DFT results

## NaGdTiO4 (sodium gadolinium titanium oxide) (#57)
DFT-HSE06 results
calculated direct band gap: 4.23 eV